We ran DFT-HSE06 on a manganese dopant on a silicon site (Mn_Si) in 4H-silicon carbide (space group P6_3mc) (4H polytype, charge +1, spin 1, on the hexagonal site of Si, about C3v symmetry) (remark: may be spin-contaminated) and found that its total spin-up minus spin-down population of the C atoms is -0.86 electrons, its total spin-up minus spin-down population of the Mn atoms is 2.76 electrons and its total spin-up minus spin-down population of the Si atoms is 0.11 electrons.